Formula  Space group  Case  Method  Result
TiZr4C5  C2/m, No. 12  (100)-oriented surface, 19.0 Å thick film  DFT (PBE)  mean distance to the nearest neighbour 2.227 Å; distance between the film's outermost nuclei 17.70 Å; shortest distance between two atoms 1.993 Å
Zr3Hf3SiC2N3  Cm, No. 8  (010)-oriented surface, 15.0 Å thick film  DFT (PBEsol)  mean distance to the nearest neighbour 2.207 Å; distance between the film's outermost nuclei 13.39 Å; shortest distance between two atoms 2.108 Å
Zn4BeSe5  I-4m2, No. 119  (100)-oriented surface, 4.0 Å thick film  DFT (PBE)  mean distance to the nearest neighbour 2.329 Å; distance between the film's outermost nuclei 2.652 Å; shortest distance between two atoms 2.138 Å
zinc blende ZnO  -  (110)-oriented surface, 11.3 Å thick film  r2SCAN meta-GGA  mean distance to the nearest neighbour 1.934 Å; distance between the film's outermost nuclei 9.671 Å; shortest distance between two atoms 1.857 Å
ZrSiC2  Pmc21, No. 26  (010)-oriented surface, 12.5 Å thick film  DFT (PBE)  mean distance to the nearest neighbour 1.961 Å; distance between the film's outermost nuclei 10.23 Å; shortest distance between two atoms 1.879 Å
anatase-type IrO2  -  (001)-oriented surface, 7.2 Å thick film  DFT (PBEsol)  mean distance to the nearest neighbour 1.965 Å; distance between the film's outermost nuclei 5.303 Å; shortest distance between two atoms 1.958 Å
hexagonal Pd2Ge  P-62m, No. 189  (10-10)-oriented surface, 17.4 Å thick film  DFT (PBEsol)  mean distance to the nearest neighbour 2.499 Å; distance between the film's outermost nuclei 15.76 Å; shortest distance between two atoms 2.420 Å
beta-Nb2N  P-31m  (10-10) surface, 4.6 Å film  DFT (PBEsol)  mean distance to the nearest neighbour 2.046 Å; distance between the film's outermost nuclei 2.919 Å; shortest distance between two atoms 2.009 Å
BiSbI6  P312, No. 149  two-dimensional crystal, 2 ML  r2SCAN+D3(BJ)  mean distance to the nearest neighbour 3.041 Å; height between the outermost atoms 10.63 Å; mean spacing of the layers 7.043 Å
NbWSe4  Cm  sheet, 1 layer  PBE+D3(BJ)  mean distance to the nearest neighbour 2.550 Å; height between the outermost atoms 3.433 Å; lattice constant a 3.362 Å; lattice constant b 5.822 Å
3R-WS2  -  two-dimensional crystal, thickness 1 layer  r2SCAN+D3(BJ)  mean distance to the nearest neighbour 2.406 Å; height between the outermost atoms 3.123 Å; lattice constant a 3.170 Å
Ni3Fe2  C2/m, No. 12  (100)-oriented surface, 3.6 Å thick film  DFT (PBEsol)  mean distance to the nearest neighbour 2.393 Å; distance between the film's outermost nuclei 2.231 Å; shortest distance between two atoms 2.379 Å